{"compound": "SiI2CH3* → CH3* + SiI2* on the Si/Ti-terminated C54-TiSi2(131) surface, indexed with a < b < c", "method": "r2SCAN+rVV10//rev-vdW-DF2", "remark": "the same calculation in rev-vdW-DF2 missed its lab check; only an estimate, as no saddle converged", "Ea from the adsorbed reactant [eV]": 1.52}
{"compound": "In-Ga-Zn oxide (amorphous, 3:1:2 metal atomic ratio)", "system": "O atom (bonded to 1 In, 1 Ga and 2 Zn; 2.72 Å from the defect) at an O vacancy holding one H (charge -1; as H on metal; the missing O was bonded to 3 In and 1 Ga; nearest metals In at 2.0 Å, Ga at 2.1 Å, In at 2.2 Å, In at 2.2 Å and Zn at 3.3 Å)", "method": "r²SCAN", "remark": "such values missed their lab check; a learned potential made the glass; it may ionize in a larger cell; metals trap two of the electrons, and in HSE06 such forms are almost never as stable as charge +1; the sign means little, as η is near 1", "¹⁷O quadrupolar coupling constant C_Q [MHz]": 2.44, "ηQ": 0.98}
{"compound": "an adlayer of Me-amd on Al/Cu-terminated θ-CuAl2(101)", "system": "1.41 nm² cell, Me-amd: N,N'-dimethylacetamidinate", "method": "rev-vdW-DF2", "work function of the adsorbate-covered surface at 0.7 per nm² [eV]": 3.64, "mean net charge per adsorbate from Bader analysis, coverage 0.7 per nm² [e]": -0.94, "work function of the adsorbate-covered surface at 1.4 per nm² [eV]": 3.03, "mean net charge per adsorbate from Bader analysis, coverage 1.4 per nm² [e]": -0.97, "work function of the adsorbate-covered surface at 4.3 per nm² [eV]": 1.81, "mean net charge per adsorbate from Bader analysis, coverage 4.3 per nm² [e]": -0.99}
{"compound": "monoclinic HfO2", "space_group": "P21/c", "system": "In on Hf's site next to Nb on Hf's site, charge -1, spin 1/2, about C1 symmetry, nucleus: Nb with 7 O at 1.94 to 2.27 Å, part of the defect and with the most spin", "method": "r2SCAN on HSE06 geometries", "remark": "transition-metal guests' couplings missed their lab check; the orbital term is left out, and may be large; in a test radical the isotropic part was over 25% off the all-electron value", "dipolar ⁹³Nb hyperfine coupling T (A∥ = A_iso + 2T) [MHz]": 102}
{"compound": "single Sb adatom at a close-packed step on the Au(100) surface", "method": "transition-state theory on RPBE with r2SCAN+rVV10's prefactor", "remark": "the same calculation in r2SCAN+rVV10 missed its lab check on barriers", "k_terrace per path for hopping (T = 25 °C) [s⁻¹]": 0.019, "k_terrace per path for hopping (T = 100 °C) [s⁻¹]": 13, "k_terrace per path for hopping (T = 250 °C) [s⁻¹]": 21000, "k_terrace per path for hopping (T = 400 °C) [s⁻¹]": 1.3e+06}
{"compound": "Tb-substituted Pbca Hf0.5Zr0.5O2 (antipolar orthorhombic), Tb/(all cations) = 12.5%, compensating O vacancy site fraction = 3.12%", "system": "fully relaxed, single Hf14Zr14Tb4O62 SQS", "method": "r2SCAN+rVV10", "effective number of nearest neighbors of O": 3.4, "mean bond length at O sites [Å]": 2.146}
{"compound": "θ-Al2O3", "space_group": "C2/m", "system": "Hf on Al's site next to Si on Al's site, charge -1, spin 1/2, on the Al site with 4 O at a mean 1.77 Å and the Al site with 6 O at a mean 1.93 Å, about Cs symmetry, nucleus: Al with 4 O at 1.76 to 1.81 Å, 2.98 Å from the atom with the most spin, mean of 2 alike", "method": "HSE06", "remark": "the isotropic part lacks core polarization", "smallest-magnitude principal value of the ²⁷Al hyperfine tensor [MHz]": 53.6, "intermediate-magnitude principal component of A(²⁷Al) [MHz]": 54.5, "principal ²⁷Al hyperfine coupling of largest magnitude [MHz]": 87.8}
{"compound": "In-Ga-Zn oxide (amorphous, 1:3:6 metal atomic ratio)", "system": "O atom (neighbours Ga at 1.92 Å (which has 5 O), Zn at 1.97 Å (5 O), Zn at 1.98 Å (4 O), Zn at 2.08 Å (4 O)), non-defective cell, melt-quench realization 5, spectrum broadened by 1 eV, photon energies calibrated using the experimental ZnO peak", "method": "r2SCAN with half a core hole", "remark": "not checked against measurements; a learned potential made the glass", "oxygen K-edge photoabsorption cross section at peak 1 of 3 [Mb]": 1.05, "X-ray absorption cross-section σ at the 2nd of 3 O K-edge peaks [Mb]": 1.10, "σ_peak (O K-edge XAS, peak 3 of 3) [Mb]": 0.98}
{"compound": "CO2 adsorbed at 5.7 CO nm⁻² precoverage on the Ni-terminated δ-Ni2Si(100) surface (axes b<a<c)", "system": "cell cross-section 1.05 nm^2", "method": "r2SCAN+rVV10//rev-vdW-DF2", "remark": "the same calculation in rev-vdW-DF2 missed its lab check on clean surfaces", "adsorption energy, with more negative values meaning stronger binding [eV]": -0.31}
{"compound": "pristine Ru(0001)", "system": "band of the C-C stretch of CH bonded to two C and Ru (mixed with the bend of CH bonded to two C and Ru; the highest in wavenumber of 4 such; 4 modes per cell) at the reacting site after the step RuCp2 → C10H9Ru* + H* (RuCp2 dissociates at a C-H bond of a ring), supercell cross-section 1.0 nm²", "method": "r2SCAN+rVV10", "remark": "such values missed their lab check in r2SCAN+rVV10; the product may have lower forms", "intensity-weighted harmonic frequency ΣI_iω_i/ΣI_i [cm-1]": 1384, "harmonic band position after H → D exchange [cm-1]": 1333}
{"compound": "clean (2×2)-reconstructed GaAs(111)B surface", "system": "reaction H2O(g) → OH* + H* (dissociative adsorption) at two atoms of one trimer (bare As and bare As), periodic surface cell, 1.66 nm²", "method": "transition-state theory on r2SCAN+rVV10", "remark": "this method missed its lab check on barriers", "log10 of the rate in s⁻¹ per unoccupied site for gas-phase reactant at 1 Torr crossing the barrier at 400 °C": -13.6, "log10 of the rate in s⁻¹ per unoccupied site for gas-phase reactant at 1 Torr crossing the barrier at 550 °C": -10.6, "log10 of the rate in s⁻¹ per unoccupied site for gas-phase reactant at 1 Torr crossing the barrier at 700 °C": -8.4, "log10 of the rate coefficient in s⁻¹ for crossing the barrier out of the adsorbed state at 400 °C": -6.5, "log10 of the rate coefficient in s⁻¹ for crossing the barrier out of the adsorbed state at 550 °C": -3.2}
{"compound": "water-induced Mo–O bond scission in aqueous MoO2(OH)-OMoO2OH (a molecular model of MoO3)", "system": "with 1 more explicit water, in pure H2O, by hydrolysis", "method": "ωB97M-V/C-PCM//B3LYP-D4", "remark": "this method missed its lab check; includes the metal's uptake of water; the metal may hold too few waters; forms with a further bridge, which can be much lower, were left out", "G_rel of the reactant complex (RC) at 25 °C, with the infinitely separated reactants set to zero [kJ mol⁻¹]": -24.2, "Gibbs energy of the transition state relative to the separated reactants (Mo-O breaks and 2 H transfers, 25 °C) [kJ/mol]": 23.7, "G(product complex) − G(separated reactants) at 25 °C [kJ mol⁻¹]": 21.6}
{"compound": "zinc oxide (ZnO)", "system": "Ru-on-Zn substitution, spin magnetic moments of 0 and 1 μB in charge states +2 and +1, respectively, metastable in charge state +1", "method": "r²SCAN", "remark": "a lower electronic state was found; from an extrapolated curve; such barriers missed their lab check, and real ones can be far lower", "classical electron capture barrier at charge +2 from the configuration coordinate diagram [eV]": 0.11, "Marcus barrier height for electron trapping at the defect with charge +2 [eV]": 0.11, "Marcus hole-capture barrier, q = +1 [eV]": 0.00}
{"compound": "a C vacancy near the interface of SiO2 on the polar faces of 4H-SiC (model 3)", "system": "1.2 Å into the 4H-SiC from interface 1, the Si face, (0001), of 4H-SiC against SiO2, at a site bonded to 4 Si", "method": "HSE06", "remark": "one site in one model; a metastable level; the defect moves or rebonds away from this site; this method missed its lab check; includes rebonding", "optical transition level for charge +1 → 0 above EV of 4H-SiC [eV]": 2.51, "reorganisation energy released in charge state 0 after vertical charge transition from +1 [eV]": 1.31, "optical transition level for charge 0 → +1 above EV of 4H-SiC [eV]": 0.16, "reorganisation energy released in charge state +1 after vertical charge transition from 0 [eV]": 1.04, "offset ΔQ of the potential energy minima in the configuration coordinate diagram, +1/0 [amu^½ Å]": 9.7}
{"compound": "Al2O3 on cation-terminated In0.5Ga0.5As(001)", "system": "O vacancy (charge +2; 1.7 Å into the amorphous Al2O3 from the interface; nearest its centre are O at 1.7 Å, Al at 1.8 Å and Al at 2.0 Å) in a stack", "method": "PBEsol on HSE06 geometries", "remark": "atoms' shifts narrowly missed their lab check; one small model of the interface; the alloy is an ordered stand-in", "defect-induced initial-state O 1s CLS of a single atom at 1.7 Å from the centre of the defect [eV]": 2.31, "defect-induced initial-state Al 2p CLS of a single atom at 1.8 Å from the centre of the defect [eV]": 1.26, "defect-induced initial-state Al 2p CLS of a single atom at 2.0 Å from the centre of the defect [eV]": 1.27, "defect-induced initial-state O 1s CLS of a single atom at 2.2 Å from the centre of the defect [eV]": 1.77, "defect-induced O 1s XPS binding energy shift in the initial-state approximation for the one atom of the lower-valued of 2 types located 2.3 Å from the center of the defect [eV]": -0.55, "initial-state O 1s BE shift due to the defect for the atom with the higher of 2 distinct values 2.3 Å from its center [eV]": 0.56}
{"compound": "exchange reaction BBr3(g) + SiCl(CH3)3(g) → BBr2Cl(g) + SiBr(CH3)3(g)", "method": "ωB97M-V//ωB97X-D3(BJ)", "κ_Eckart (highest TS, 100 °C)": 1, "κ_Eckart (highest TS, 200 °C)": 1, "κ_Eckart (highest TS, 300 °C)": 1, "κ_Eckart (highest TS, 400 °C)": 1}
{"compound": "Zn at the coincidence interface of Rh(111) with Al-terminated α-Al2O3(0001)", "system": "one solute atom per 0.75 nm², matched at 3:1 surface cells, rotated by 30°, Al2O3 strained by -2.2% and -2.2%", "method": "RPBE", "remark": "the same calculation in r2SCAN missed its lab check; an idealized interface, with no sites tried inside the Al2O3; the cell's two interfaces act on each other across the thin layer", "ΔW_sep per solute atom (Rice-Wang), solute on the Rh fracture surface, negative for embrittlement [eV]": -0.27}
{"compound": "m-zirconia", "system": "Ag-on-Zr substitution, charge 0, spin 1/2, about C1 symmetry, nucleus: Zr with 7 O at 2.06 to 2.25 Å, 4.76 Å from the atom with the most spin", "method": "HSE06", "remark": "a lower, rearranged state exists; the isotropic part is numerically unsure by about 3 MHz; the isotropic part lacks core polarization", "A(⁹¹Zr) principal value (smallest in magnitude) [MHz]": -2.69, "⁹¹Zr hyperfine interaction tensor eigenvalue of second-largest magnitude [MHz]": -2.77, "largest-magnitude principal value of the ⁹¹Zr hyperfine tensor [MHz]": -4.52}
{"compound": "niobium (110) surface, bare before adsorption, with 3.3 × 10¹⁴ S atoms/cm² adsorbed", "system": "removal of one surface atom as Nb(g), 0.92 nm^2 surface supercell", "method": "RPBE//r2SCAN+rVV10", "remark": "not checked against measurements; an upper bound", "E_removal (easiest site found, any ligands from the surface) [eV]": 7.58}
{"compound": "amorphous In-Ga-O with In:Ga = 2:1", "system": "In atom (with a share of the trapped electrons; neighbours O at 2.24, 2.24, 2.27, 2.35 and 2.36 Å; nearest metal In at 2.97 Å; 2.15 Å from the defect) at an O vacancy (charge 0; the missing O was bonded to 4 In; nearest metals In at 1.6 Å, In at 2.2 Å, In at 2.2 Å, In at 2.6 Å and In at 3.6 Å)", "method": "r²SCAN", "remark": "not checked against measurements; a learned potential made the glass; with the core hole its sign may differ", "ΔEB(In 1s, initial state) with respect to the pristine-film In average [eV]": 0.73, "In 1s binding energy shift in the initial-state approximation, relative to the same atom without the defect [eV]": 0.10}
{"compound": "TiN(111), with a full layer of NH in the places of the next N", "system": "surface N atom (bonded to H and 3 Ti, and to Ti of the adsorbate; donating an H bond to I; 0.1 Å above the adsorbate-free surface's top heavy atom; one of 2 alike) beside the adsorbed product of the step N-H* + TiI4 → N-TiI3* + HI, coverage 1.08 per nm²", "method": "RPBE ΔSCF on r2SCAN+rVV10 geometries", "remark": "its lab check passed, but had no case like this; an idealized termination; the product may have lower forms", "N 1s core-level binding energy relative to EF (calibrated against one experimental peak) [eV]": 396.93, "ΔBE(N 1s) vs. the substrate peak [eV]": -0.28}
{"compound": "Ga2O3 in the amorphous state", "system": "O atom (bonded to 3 Ga; 2.84 Å from the defect) at an O vacancy (charge +2; the missing O was bonded to 4 Ga; nearest metals Ga at 2.0 Å, Ga at 2.1 Å, Ga at 2.5 Å, Ga at 2.7 Å and Ga at 3.1 Å)", "method": "r²SCAN", "remark": "such values missed their lab check; a learned potential made the glass", "¹⁷O quadrupolar coupling constant C_Q [MHz]": 4.25, "ηQ": 0.29}
{"compound": "Q³ α-cristobalite SiO2(101) surface (4.9 SiOH nm⁻²)", "system": "band of the O-H stretch of OH bonded to Hf and Si (one mode per cell) at the reacting site before the step Hf-O-H* + ZnEt2 → Hf-O-ZnEt* + C2H6 (earlier: HfCl4 binds at O-H and loses Cl as HCl, then H2O replaces the grafted group's Cl with OH, releasing HCl (three times)), supercell cross-section 1.6 nm²", "method": "PBEsol", "remark": "such values missed their lab check in r2SCAN+rVV10", "harmonic wavenumber [cm-1]": 3541}
{"compound": "uncovered (110) surface of TiO2 with the rutile structure", "system": "ordered monolayer of the phosphonic acid C12H24F3O3P (R-PO(OH)2 → RPO3H* + H*, R = 12,12,12-trifluorododecyl, H* on a surface anion), molecules packed at 2.61 per nm², 1 to a cell", "method": "optB88-vdW on rev-vdW-DF2 geometries", "remark": "not checked against measurements; sensitive to the slab's thickness", "per-molecule reaction energy ΔEr (from the uncoated surface and gaseous reactant, ΔEr < 0 favorable) [eV]": -4.13}
{"compound": "Cl adatom on Ir(110)", "method": "RPBE", "remark": "not checked against measurements", "adatom binding energy relative to the free atom (negative = bound) [eV]": -3.130}
{"compound": "gaseous SiMe3(NHMe)", "system": "name: trimethyl(methylamino)silane", "method": "binary-encounter-Bethe (BEB) theory on G0W0 levels//ωB97X-D3(BJ)", "remark": "not checked against measurements", "peak position of the electron-impact ionization cross section [eV]": 70}
{"compound": "β-Si3N4(0001) (θ_Cl = 6.0 nm⁻², θ_NH = 6.0 nm⁻²)", "system": "etch step (*N)2(*NH)SiCl + Cl2(g) → (*N)(*NH)SiCl2 + *NCl (Cl2 breaking the Si-N back bond (to *N)), 1.50 nm^2 surface supercell", "method": "ωB97M-V//r2SCAN+rVV10", "remark": "not checked against measurements", "adsorption energy of the unreacted molecule (negative = exothermic) [eV]": -0.17, "reaction energy from the separated reactants to the product [eV]": 2.80}
{"compound": "interstitial oxygen just below the Ni/Si-terminated (010) surface of NiSi", "system": "axes b < a < c, weakest-bound atom of a 10.4 O atoms/nm² adlayer (6 per cell), rest left on the surface, most stable site within 2.15 Å below the surface", "method": "rev-vdW-DF2", "remark": "this method missed its lab check on pure metals; a whole plane shifted sideways, so it may depend on the slab's size; metastable, as a structure with another adatom moved lies lower", "energy relative to adsorbed O [eV]": 1.35}
{"compound": "an intermediate of the gas-phase ligand exchange Co(Me-amd)2 + AlH3 → CoH(Me-amd) + AlH2(Me-amd)", "system": "quartet, with both the old and the new bonds; Me-amd: N,N'-dimethylacetamidinate", "method": "PBE0-D3(BJ)//ωB97X-D3(BJ)", "remark": "not checked against measurements", "H − H(separated reactants) at 298 K [kJ mol⁻¹]": -224.3}
{"compound": "gallium nitride (GaN)", "system": "pair made of a B-on-Ga substitution and a Li-on-Ga substitution, charge -2, C1 symmetry, local vibrational mode: the 2nd highest of 8 found about its light atoms", "method": "r²SCAN", "remark": "further local modes may be missing; may lie within the host's longitudinal optical band", "Δω_harm (¹¹B→¹⁰B at defect B) [cm-1]": 10.0, "harmonic ¹⁴N → ¹⁵N isotope shift for an N atom 1.55 Å from the defect B atom [cm-1]": -6.1}
{"compound": "amorphous Ga-Zn-O with Ga:Zn = 1:5", "system": "O atom (bonded to 1 Ga and 3 Zn; 2.82 Å from the defect) at an O vacancy with one H 2.6 Å away (charge -1; as H on metal; the missing O was bonded to 1 Ga and 2 Zn; the metals nearest to the vacant site are Zn at 1.4 Å, Zn at 1.5 Å, Zn at 1.8 Å, Ga at 2.5 Å and Zn at 2.9 Å)", "method": "r²SCAN", "remark": "not checked against measurements; a learned potential made the glass; it may ionize in a larger cell; metals trap two of the electrons, and in HSE06 such forms are almost never as stable as charge +1; without the cell's charged background, about 0.2 eV higher per unit of positive charge; with the core hole its sign may differ", "ΔEB(O 1s, initial state) with respect to the pristine-film O average [eV]": 0.44, "O 1s binding energy shift in the initial-state approximation, relative to the same atom without the defect [eV]": 0.27}
{"compound": "the reaction Al(CH3CH(CH2)CH3)Cl* → AlCl* + CH3CH(CH2)CH3* on Al-terminated NiAl(100)", "method": "RPBE//rev-vdW-DF2", "remark": "the saddle has no imaginary mode on a rigid slab; the barrier may be too low, as DFT didn't follow the whole path", "Ea from the adsorbed reactant [eV]": 0.43}